[r²SCANh] trigonal Te: calculated bandgap energy = 1.11 eV [experiment: band gap = 0.33 eV (0 K)]
[r²SCAN+D3] orthorhombic TlTiO5P in Pna2_1 (remark: D3 may have made this false; of the electrons alone, at long wavelengths): refractive index = 2.06, double refraction = 0.0758
[optB86b-vdW] monoclinic NiPS3 in C2/m: cell volume per atom = 18.1 Å³ per atom
[HSE06 hybrid DFT] zinc-blende BeSe in F-43m: calculated direct band gap = 5.43 eV [experiment: smallest direct gap = 5.5 eV (zincblende, direct gap at zone centre)]